Relaxed structures from a DFT study of the As vacancy at the Ga core of the Frank partial of vacancy type in GaAs (F-43m)

They can include metastable forms and reference structures, such as a clean host or a free molecule. Learned potentials proposed many of the starting structures, and made any amorphous part.

The defect in the dipole's cell (As307Ga308, charge -3), relaxed in r2SCAN:
615
Lattice="21.3215 -21.2769 -1.8854 20.0624 21.2769 1.9412 0 0 16.0337" pbc="T T T"
As 32.892 -7.278 -0.18
As 23.958 -11.887 0.046
Ga 26.279 -11.051 0.021
As 26.283 -8.594 0.029
Ga 28.54 -7.624 -0.022
Ga 7.857 -6.654 0.041
Ga 35.171 -6.2 -0.014
As 7.911 -4.183 0.028
Ga 30.78 -4.146 0.011
As 35.28 -3.672 0.011
Ga 10.274 -3.625 -0.036
Ga 3.348 -2.971 0.028
As 3.499 -0.486 0.039
As 19.11 -18.348 0.098
Ga 21.489 -17.59 0.096
As 21.577 -15.127 0.072
Ga 23.932 -14.349 0.057
Ga 16.937 -14.105 0.078
As 16.994 -11.638 0.069
Ga 19.341 -10.952 0.062
Ga 12.421 -10.41 0.078
As 19.376 -8.502 0.06
As 12.439 -7.954 0.087
Ga 21.702 -7.755 0.052
Ga 14.808 -7.396 0.056
As 21.725 -5.311 0.055
As 28.551 -5.194 0.054
As 14.847 -4.965 0.057
Ga 24.033 -4.531 0.052
Ga 17.196 -4.335 0.062
Ga 37.63 -2.854 0.07
As 24.176 -2.101 0.058
As 17.253 -1.917 0.08
Ga 26.502 -1.262 0.063
Ga 19.576 -1.188 0.057
Ga 12.703 -0.605 0.085
As 37.742 -0.351 0.057
As 12.604 1.726 0.855
Ga 9.469 7.576 1.771
As 9.515 10.031 1.835
Ga 11.613 11.481 1.824
Ga 31.848 0.934 1.939
As 7.355 6.17 1.927
As 14.092 7.647 1.913
As 16.295 11.022 1.939
As 18.627 14.313 1.947
Ga 27.456 -14.3 2.024
As 27.469 -11.802 2.03
Ga 29.685 -10.629 1.984
As 29.758 -8.171 2.014
Ga 25.145 -7.781 2.037
Ga 31.891 -6.759 1.982
As 4.503 -3.851 2.029
Ga 6.89 -3.177 2.03
Ga 34.076 -2.923 2.036
Ga 23.01 -1.276 2.04
As 7.173 -0.665 2.018
As 34.092 -0.294 2.023
Ga 4.812 0.304 2.018
As 23.01 1.157 2.043
Ga 25.34 1.904 2.033
As 4.966 2.804 2.005
As 32.154 3.444 2.013
Ga 7.374 3.6 2.008
Ga 34.527 4.035 2.037
As 25.318 4.321 2.023
As 18.543 4.511 2.033
Ga 27.669 4.883 2.012
Ga 20.836 5.283 2.017
As 34.642 6.523 2.019
As 27.727 7.328 2.004
As 20.846 7.725 1.983
Ga 30.099 7.856 2.016
Ga 23.164 8.456 1.99
Ga 16.335 8.582 1.952
As 30.116 10.315 2.002
As 23.184 10.903 1.976
Ga 25.524 11.581 1.985
Ga 18.601 11.857 1.955
As 25.557 14.033 1.974
Ga 20.966 15.091 1.962
As 21.043 17.551 1.957
As 22.679 -18.42 2.103
Ga 17.926 -17.504 2.097
As 25.114 -15.16 2.062
As 18.052 -15.022 2.081
Ga 20.412 -14.289 2.076
As 20.468 -11.826 2.066
As 13.533 -11.346 2.072
Ga 22.805 -11.057 2.053
Ga 15.886 -10.727 2.072
As 22.832 -8.602 2.053
As 15.913 -8.275 2.072
As 8.95 -7.579 2.053
Ga 18.262 -7.632 2.064
Ga 11.299 -6.972 2.06
As 25.158 -5.337 2.053
As 18.294 -5.196 2.067
As 11.319 -4.488 2.065
Ga 20.613 -4.464 2.058
Ga 27.427 -4.407 2.077
Ga 13.729 -4.123 2.061
As 20.691 -2.028 2.055
As 27.668 -1.997 2.135
As 13.703 -1.729 2.065
Ga 16.082 -1.086 2.067
Ga 38.963 0.445 2.055
As 16.262 1.305 2.08
Ga 18.533 2.08 2.051
Ga 13.997 5.256 2.12
As 31.892 -4.233 2.161
As 11.572 4.743 2.527
As 12.748 1.49 3.372
As 10.845 6.883 3.644
As 12.832 10.771 3.843
Ga 29.52 -1.714 3.897
Ga 12.87 8.326 3.861
Ga 15.09 11.795 3.921
As 15.088 14.273 3.882
Ga 17.425 15.124 3.933
Ga 26.273 -11.051 4.037
As 26.281 -8.596 4.043
As 12.435 -7.947 4.041
Ga 28.525 -7.609 4.025
As 33.062 -7.465 3.995
Ga 35.265 -6.26 4.033
Ga 3.35 -2.976 4.027
Ga 19.547 -1.18 4.04
As 3.505 -0.491 3.999
Ga 1.165 0.382 3.997
As 30.553 0.466 4.01
Ga 35.348 0.497 4.034
Ga 21.875 1.996 4.041
Ga 15.047 2.099 4.017
As 8.555 2.602 4.036
As 35.611 3.036 4.037
Ga 3.745 3.64 3.991
As 28.732 4.062 4.048
As 21.921 4.434 4.03
Ga 31.12 4.43 4.036
Ga 24.235 5.162 4.036
Ga 17.439 5.335 4.036
As 31.199 6.904 4.019
Ga 33.558 7.467 4.025
As 24.272 7.597 3.997
As 17.438 7.769 3.974
Ga 26.615 8.244 3.986
Ga 19.737 8.571 3.989
As 26.637 10.684 3.984
As 19.742 11.02 3.965
Ga 29.008 11.235 4.003
Ga 22.07 11.778 3.977
As 22.114 14.237 3.966
Ga 24.467 14.951 3.979
As 17.507 17.592 3.953
Ga 19.869 18.383 3.961
As 19.979 20.861 3.953
As 19.101 -18.357 4.104
Ga 21.485 -17.596 4.106
As 21.574 -15.132 4.082
Ga 23.93 -14.353 4.07
Ga 16.926 -14.124 4.082
As 23.955 -11.89 4.058
As 16.986 -11.656 4.073
Ga 19.332 -10.964 4.07
Ga 12.421 -10.403 4.058
As 19.368 -8.515 4.067
Ga 21.694 -7.77 4.059
Ga 14.8 -7.382 4.08
Ga 7.85 -6.648 4.056
As 21.706 -5.329 4.062
As 28.522 -5.219 4.07
As 14.831 -4.945 4.088
Ga 24.012 -4.558 4.058
Ga 17.184 -4.336 4.07
As 7.897 -4.174 4.059
As 35.284 -3.735 4.054
Ga 37.636 -2.86 4.069
As 24.051 -2.129 4.078
As 17.233 -1.917 4.054
Ga 26.341 -1.331 4.075
Ga 12.707 -0.793 4.125
As 37.713 -0.361 4.054
Ga 8.248 0.102 4.142
As 26.391 1.074 4.061
As 19.567 1.252 4.082
As 15.177 4.492 4.075
Ga 30.55 -3.859 4.156
Ga 10.265 -3.65 4.171
Ga 11.031 3.085 4.237
As 10.352 -1.232 4.81
Ga 28.615 1.756 4.804
Ga 9.559 7.326 5.773
As 9.594 9.867 5.808
Ga 29.722 -10.687 5.944
As 7.348 6.135 5.89
As 13.977 7.536 5.893
As 16.259 10.982 5.928
Ga 11.681 11.318 5.894
As 18.606 14.296 5.94
Ga 27.493 -14.322 6.038
As 27.487 -11.821 6.027
As 29.782 -8.22 6
Ga 31.896 -6.786 6.011
As 4.469 -3.867 6.038
Ga 4.668 0.326 6.026
As 22.94 1.149 6.049
Ga 25.234 1.874 6.041
As 4.952 2.808 5.994
As 32.143 3.367 6.038
Ga 7.376 3.592 6.008
Ga 34.51 3.991 6.042
As 25.34 4.309 6.028
Ga 27.675 5.013 6.028
Ga 13.893 5.083 6.046
Ga 20.82 5.272 6.037
As 34.633 6.489 6.028
As 27.707 7.419 6.012
As 20.858 7.717 5.991
Ga 30.101 7.848 6.019
Ga 16.238 8.517 5.959
Ga 23.172 8.457 5.999
As 30.121 10.311 6.007
As 23.184 10.902 5.984
Ga 25.528 11.562 5.994
Ga 18.574 11.833 5.958
As 25.557 14.019 5.986
Ga 20.952 15.079 5.961
As 21.043 17.542 5.964
As 22.692 -18.418 6.111
Ga 17.921 -17.507 6.104
As 25.134 -15.161 6.069
As 18.049 -15.024 6.089
Ga 20.408 -14.289 6.083
As 20.468 -11.826 6.073
As 13.519 -11.329 6.073
Ga 22.805 -11.053 6.062
Ga 15.88 -10.744 6.075
As 22.837 -8.598 6.061
As 15.908 -8.299 6.071
Ga 25.153 -7.771 6.05
As 8.964 -7.586 6.056
Ga 18.251 -7.641 6.069
Ga 11.348 -7.101 6.073
As 25.156 -5.325 6.062
As 18.279 -5.207 6.073
As 11.405 -4.673 6.079
Ga 20.595 -4.476 6.063
Ga 27.422 -4.381 6.062
As 31.9 -4.284 6.129
Ga 13.741 -4.02 6.095
Ga 6.833 -3.179 6.06
Ga 34.076 -2.972 6.073
As 20.609 -2.041 6.062
As 27.745 -1.966 6.07
As 13.853 -1.577 6.134
Ga 22.91 -1.281 6.052
Ga 16.204 -1.045 6.08
As 6.926 -0.649 6.078
As 34.131 -0.359 6.057
Ga 38.951 0.436 6.062
Ga 31.909 0.808 6.053
As 16.062 1.357 6.124
Ga 18.399 2.095 6.074
As 18.514 4.523 6.062
As 12.117 3.421 6.367
As 10.382 -1.196 7.337
Ga 28.61 1.752 7.287
As 10.702 6.848 7.829
Ga 12.832 8.187 7.909
As 12.872 10.642 7.899
Ga 15.103 11.75 7.938
As 15.136 14.235 7.928
Ga 17.454 15.115 7.95
Ga 26.286 -11.052 8.038
As 26.295 -8.6 8.044
Ga 28.558 -7.645 8.032
As 33.087 -7.501 7.994
As 28.535 -5.245 8.035
As 7.912 -4.183 8.044
Ga 10.275 -3.626 7.981
Ga 3.351 -2.972 8.043
As 24.032 -2.127 8.032
Ga 26.314 -1.32 8.023
Ga 8.334 0.2 7.957
Ga 1.164 0.384 8.031
As 26.383 1.082 8.026
As 8.585 2.809 8.035
As 35.607 3.024 8.047
Ga 3.767 3.641 7.999
As 28.729 4.065 8.016
As 21.929 4.432 8.04
Ga 31.119 4.42 8.039
Ga 24.24 5.16 8.02
As 31.198 6.897 8.023
Ga 33.551 7.478 8.021
As 24.269 7.596 8.012
As 17.438 7.774 7.964
Ga 26.612 8.239 8.035
Ga 19.737 8.568 7.982
As 26.633 10.679 8.01
As 19.737 11.017 7.966
Ga 29.002 11.232 8.005
Ga 22.064 11.773 7.983
As 22.101 14.229 7.97
Ga 24.451 14.939 7.981
As 17.503 17.588 7.961
Ga 19.872 18.387 7.966
As 19.995 20.867 7.956
As 19.11 -18.352 8.105
Ga 21.49 -17.591 8.106
As 21.58 -15.127 8.084
Ga 23.936 -14.348 8.07
Ga 16.93 -14.113 8.09
As 23.964 -11.888 8.06
As 16.987 -11.646 8.082
Ga 19.332 -10.96 8.075
Ga 12.418 -10.412 8.091
As 19.362 -8.512 8.071
As 12.436 -7.956 8.102
Ga 21.685 -7.768 8.059
Ga 14.804 -7.398 8.071
Ga 7.856 -6.654 8.056
Ga 35.272 -6.273 8.052
As 21.698 -5.327 8.067
As 14.842 -4.968 8.073
Ga 24.001 -4.555 8.06
Ga 17.19 -4.338 8.082
Ga 30.576 -3.902 8.148
As 35.275 -3.751 8.092
Ga 37.629 -2.867 8.082
As 17.233 -1.919 8.106
Ga 19.547 -1.185 8.091
Ga 12.706 -0.606 8.107
As 3.501 -0.486 8.053
As 37.709 -0.367 8.071
As 30.543 0.454 8.088
Ga 35.339 0.481 8.085
As 19.573 1.247 8.052
Ga 21.879 1.994 8.061
Ga 10.734 4.345 8.138
As 15.11 4.514 8.093
Ga 17.389 5.342 8.068
Ga 29.534 -1.74 8.24
Ga 14.959 2.109 8.219
As 12.605 1.723 8.881
Ga 9.477 7.552 9.797
As 7.358 6.168 9.946
As 14.094 7.632 9.916
As 9.527 10.003 9.883
Ga 11.686 11.302 9.897
Ga 27.457 -14.301 10.044
As 27.47 -11.805 10.048
Ga 29.685 -10.626 10.026
Ga 25.132 -7.783 10.041
Ga 31.965 -6.835 10.023
Ga 27.415 -4.393 10.007
As 4.503 -3.851 10.046
Ga 6.89 -3.179 10.047
As 27.642 -1.985 9.95
As 7.174 -0.665 10.033
Ga 4.813 0.305 10.033
As 4.968 2.805 10.021
Ga 7.375 3.598 10.025
Ga 34.518 4.023 10.038
As 25.316 4.323 10.041
Ga 20.832 5.285 10.041
As 34.635 6.513 10.024
As 27.726 7.324 10.023
As 20.842 7.727 10.003
Ga 30.098 7.851 10.018
Ga 23.16 8.456 10.011
Ga 16.333 8.577 9.967
As 30.114 10.311 10.01
As 23.18 10.903 9.993
As 16.295 11.02 9.956
Ga 25.521 11.581 10.002
Ga 18.603 11.853 9.97
As 25.555 14.033 9.989
As 18.632 14.309 9.96
Ga 20.969 15.087 9.975
As 21.047 17.549 9.972
As 22.678 -18.419 10.116
Ga 17.949 -17.478 10.104
As 25.114 -15.162 10.078
As 18.066 -15.003 10.094
Ga 20.421 -14.279 10.089
As 20.471 -11.819 10.077
As 13.541 -11.334 10.084
Ga 22.805 -11.054 10.063
Ga 15.893 -10.718 10.086
As 22.823 -8.6 10.057
As 15.916 -8.268 10.087
As 29.771 -8.175 10.061
As 8.95 -7.578 10.068
Ga 18.265 -7.627 10.08
Ga 11.299 -6.972 10.077
As 25.153 -5.338 10.057
As 18.296 -5.192 10.087
As 11.32 -4.488 10.082
Ga 20.615 -4.463 10.079
Ga 13.731 -4.125 10.08
Ga 34.04 -3.011 10.127
As 20.684 -2.027 10.08
As 13.706 -1.731 10.089
Ga 22.999 -1.275 10.072
Ga 16.083 -1.082 10.099
As 34.085 -0.339 10.094
Ga 38.96 0.44 10.068
As 23.009 1.158 10.063
As 16.259 1.311 10.101
Ga 25.338 1.907 10.057
Ga 18.532 2.082 10.078
As 32.146 3.417 10.068
As 18.538 4.514 10.053
Ga 27.669 4.878 10.053
Ga 13.996 5.241 10.125
As 31.869 -4.351 10.174
Ga 31.854 0.894 10.156
As 11.572 4.724 10.528
As 12.75 1.486 11.397
As 10.85 6.852 11.671
Ga 12.891 8.252 11.895
As 12.887 10.675 11.908
Ga 26.251 -11.065 12.047
As 26.238 -8.614 12.045
Ga 28.454 -7.591 12.037
As 33.12 -7.547 12.028
As 28.483 -5.183 12.042
Ga 3.349 -2.975 12.042
Ga 26.486 -1.272 12.026
As 3.505 -0.491 12.012
Ga 1.165 0.383 12.009
Ga 35.409 0.573 12.045
Ga 15.046 2.105 12.039
As 35.641 3.093 12.034
Ga 3.745 3.639 12.008
As 31.206 6.947 12.028
Ga 33.57 7.482 12.034
As 24.274 7.593 12.015
As 17.433 7.771 11.995
Ga 26.616 8.244 12.006
Ga 19.733 8.572 12.009
As 26.637 10.685 12
As 19.74 11.022 11.985
Ga 29.008 11.236 12.013
Ga 15.111 11.775 11.959
Ga 22.069 11.778 11.995
As 22.113 14.237 11.985
As 15.137 14.254 11.957
Ga 24.466 14.951 11.996
Ga 17.455 15.122 11.96
As 17.511 17.59 11.966
Ga 19.871 18.385 11.97
As 19.98 20.864 11.96
As 19.105 -18.345 12.118
Ga 21.485 -17.596 12.121
As 21.572 -15.132 12.097
Ga 23.924 -14.36 12.085
Ga 16.956 -14.087 12.098
As 23.94 -11.899 12.07
As 17.005 -11.626 12.089
Ga 19.35 -10.944 12.085
Ga 12.428 -10.396 12.074
As 19.382 -8.496 12.082
As 12.441 -7.941 12.058
Ga 21.707 -7.753 12.071
Ga 14.808 -7.376 12.098
Ga 7.85 -6.649 12.073
Ga 35.263 -6.255 12.084
As 21.733 -5.31 12.078
As 14.838 -4.94 12.108
Ga 24.043 -4.533 12.069
Ga 17.192 -4.33 12.092
As 7.897 -4.176 12.076
As 35.281 -3.711 12.141
Ga 37.624 -2.866 12.075
As 24.165 -2.103 12.051
As 17.252 -1.911 12.082
Ga 19.574 -1.181 12.08
Ga 12.707 -0.798 12.146
As 37.735 -0.359 12.066
As 26.455 1.117 12.062
As 19.577 1.252 12.106
Ga 21.889 1.991 12.069
As 8.555 2.601 12.053
As 28.764 4.052 12.069
As 21.925 4.431 12.051
As 15.169 4.498 12.095
Ga 31.135 4.492 12.053
Ga 24.241 5.156 12.061
Ga 17.433 5.337 12.056
Ga 10.264 -3.651 12.189
Ga 8.246 0.102 12.158
As 30.583 0.301 12.186
Ga 11.032 3.083 12.254
Ga 30.802 -4.565 12.422
As 10.35 -1.233 12.827
Ga 28.708 1.736 12.826
Ga 31.555 -6.66 13.724
Ga 9.552 7.321 13.79
As 9.586 9.845 13.838
Ga 29.627 -10.747 13.944
As 7.342 6.127 13.91
As 13.983 7.523 13.946
Ga 11.702 11.274 13.919
As 27.431 -11.876 14.04
As 29.692 -8.323 13.981
Ga 30.095 -1.462 14.042
Ga 4.664 0.324 14.042
As 4.949 2.805 14.012
Ga 7.374 3.588 14.026
As 25.361 4.301 14.045
Ga 27.697 5.004 14.043
As 34.668 6.544 14.043
As 27.713 7.416 14.027
As 20.858 7.717 14.009
Ga 30.102 7.874 14.032
Ga 16.241 8.513 13.987
Ga 23.174 8.455 14.017
As 30.124 10.329 14.022
As 23.184 10.901 14.002
As 16.269 10.976 13.968
Ga 25.529 11.563 14.01
Ga 18.579 11.836 13.984
As 25.556 14.02 14.003
As 18.614 14.299 13.974
Ga 20.957 15.081 13.984
As 21.041 17.545 13.978
As 22.681 -18.426 14.13
Ga 17.95 -17.474 14.127
As 25.111 -15.184 14.088
As 18.066 -14.997 14.107
Ga 27.462 -14.357 14.056
Ga 20.42 -14.276 14.101
As 20.473 -11.815 14.091
As 13.533 -11.309 14.094
Ga 22.806 -11.049 14.079
Ga 15.894 -10.727 14.094
As 22.83 -8.594 14.078
As 15.923 -8.284 14.091
Ga 25.14 -7.775 14.063
As 8.965 -7.585 14.075
Ga 18.269 -7.628 14.088
Ga 11.35 -7.1 14.091
As 25.162 -5.33 14.084
As 18.3 -5.194 14.091
As 11.407 -4.672 14.097
Ga 20.621 -4.465 14.082
Ga 27.437 -4.413 14.075
Ga 13.743 -4.02 14.113
As 4.467 -3.865 14.056
Ga 6.831 -3.179 14.077
Ga 31.742 -3.174 14.095
Ga 34.068 -2.673 14.092
As 20.699 -2.032 14.083
As 27.642 -1.996 14.057
Ga 23.037 -1.289 14.073
Ga 16.207 -1.042 14.1
As 6.923 -0.649 14.095
As 34.237 -0.134 14.073
Ga 38.969 0.446 14.075
Ga 31.99 1.044 14.083
As 22.982 1.144 14.067
As 16.065 1.361 14.143
Ga 25.283 1.859 14.06
Ga 18.403 2.096 14.091
As 32.198 3.531 14.057
Ga 34.568 4.061 14.055
As 18.513 4.524 14.079
Ga 13.896 5.076 14.083
Ga 20.82 5.272 14.055
As 13.856 -1.577 14.152
As 12.109 3.426 14.391
Ga 28.72 1.748 15.316
As 10.38 -1.196 15.354
As 10.698 6.854 15.848
As 12.861 10.661 15.949
Ga 8.332 0.201 15.974
As 30.575 0.302 15.973
Ga 3.752 3.626 16.018
As 28.763 4.073 16.029
Ga 24.248 5.153 16.03
As 31.207 6.956 16.044
Ga 33.569 7.501 16.043
As 24.274 7.591 16.026
As 17.443 7.772 15.988
Ga 12.822 8.203 15.951
Ga 26.616 8.24 16.045
Ga 19.74 8.57 16
As 26.635 10.68 16.025
As 19.741 11.019 15.989
Ga 29.004 11.234 16.026
Ga 15.095 11.761 15.964
Ga 22.067 11.775 16.001
As 15.128 14.244 15.97
As 22.103 14.231 15.992
Ga 24.452 14.941 16
Ga 17.446 15.127 15.978
As 17.501 17.6 15.977
Ga 19.869 18.388 15.98
As 20.003 20.867 15.969
Ga 1.159 0.379 16.051
Ga 35.418 0.582 16.093
As 26.46 1.125 16.059
As 19.585 1.245 16.063
Ga 21.894 1.988 16.067
As 8.586 2.811 16.054
As 35.644 3.098 16.078
As 21.935 4.427 16.051
As 15.112 4.514 16.125
Ga 31.137 4.502 16.053
Ga 17.39 5.341 16.087
Ga 14.961 2.11 16.239
Ga 10.732 4.357 16.167
